Computed values

## ScPtZn (space group Cmcm), (001) surface, ending in half a plane of Zn over ScPt
r²SCAN results
displacement of surface zinc atoms away from the middle of the slab: -0.12 angstrom

## BiB$_2$O$_4$F (space group P3$_2$), substitutional Sn impurity at the Bi site, in the growth that favours it most
r2SCAN with HSE06 band edges results
formation energy at the VBM for charge state +1: -1.66 eV
formation energy at the VBM for charge state 0: 1.32 eV
formation energy at the VBM for charge state -1: 3.96 eV

## Ca$_2$MgBr$_6$ (space group C2/m)
HSE results
calculated monolayer band gap: 6.06 eV

## bixbyite In$_2$O$_3$, migration of the Cl interstitial, charge state -1
RPA+ on r2SCAN's orbitals results
remark: this method missed its lab check
migration energy barrier for 3D percolation: 1.96 eV